Simulation summary

DFT (r2SCAN) predicts that the (130) facet of orthorhombic ZnBeSe$_{2}$ (Pmn2$_{1}$) has a surface formation energy of 0.38 J/m^2.
DFT (r2SCAN) gives the (0001) surface of Ti2Ta2AlC3 (P63mc) a surface formation energy of 2.31 J/m^2.
DFT (r2SCAN) gives the (103) surface of Zn2Sn3Ta2O13 (P-1) a surface formation energy of 1.37 J/m^2.
DFT (r2SCAN) gives the (001) facet of monoclinic HfZrN$_{2}$IBr (P2$_{1}$/m) a surface formation energy of 0.02 J/m^2.
DFT (r2SCAN) predicts that the (001) facet of monoclinic W$_{4}$Ni$_{2}$Rh$_{3}$Ir$_{7}$ (Pm) (no spin) has a surface formation energy of 2.79 J/m^2.
DFT (r2SCAN) gives the (001) facet of monoclinic Rh$_{3}$Bi$_{4}$ (C2/m) a surface formation energy of 0.58 J/m^2.
DFT (r2SCAN) gives the (111) facet of tetragonal Pt$_{2}$RhO$_{6}$ (P4$_{2}$/mnm) a surface formation energy of 1.84 J/m^2.
DFT (r2SCAN) gives the (21$\bar{3}$1) facet of hexagonal Pr$_{5}$Si$_{4}$ (P6/mmm) a surface formation energy of 1.04 J/m^2.
r2SCAN+rVV10 predicts that the (0001) facet of ternary skutterudite Rh$_{2}$Ge$_{3}$Se$_{3}$ (R$\bar{3}$) has a surface formation energy of 1.13 J/m^2.
r2SCAN+rVV10 predicts that the (101) surface of Rb4Ag2H3I4F5 (P1) (remark: perhaps lowered by a distortion) has a surface formation energy of 0.27 J/m^2.
DFT (r2SCAN) predicts that the (210) facet of MnP-type RhAs has a surface formation energy of 0.90 J/m^2.
r2SCAN+rVV10 predicts that the (111) facet of monoclinic NbTe$_{2}$I$_{2}$ (C2/m) has a surface formation energy of 0.20 J/m^2.